amorphous Ga2O3 (a-Ga2O3), O atom (bonded to 3 Ga; 3.83 Å from the defect) at interstitial H (charge -1; as a hydroxyl; nearest metals Ga at 2.5 Å, Ga at 2.6 Å, Ga at 2.6 Å, Ga at 2.7 Å and Ga at 3.0 Å) | DFT-r2SCAN (remark: not checked against measurements; a learned potential made the glass; metals trap two of the electrons, and in HSE06 such forms are almost never as stable as charge +1; without the cell's charged background, about 0.2 eV higher per unit of positive charge; with the core hole its sign may differ) | initial-state O 1s binding-energy shift (relative to its element's mean in the defect-free film): 0.22 eV | initial-state O 1s binding-energy shift (relative to the same atom without the defect): -0.01 eV